Simulation summary

the second transition state in the aqueous cleavage of the Si-H bond of SiH(SiH3)2-H (a cluster model of silicon) by two HF (3 further explicit waters, etchant at 1 mol/L, its parts already together, associative path; at this point: Si-H breaks and H transfer) was studied in ωB97M-V/SMD//B3LYP-D4, where its WBI of the Si–H bond to the leaving group equals 0.42, its IAO-derived charge of the silicon center equals 0.53 e and its IAO-derived partial atomic charge on the H being displaced equals -0.28 e.
the Co(0001) surface reaction Cp + O → cyclo[CCHCHCHCH] + OH (all species adsorbed) was studied in RPBE//rev-vdW-DF2 (remark: not checked against measurements), where its energy change of the surface reaction, each species adsorbed on its own equals 0.93 eV.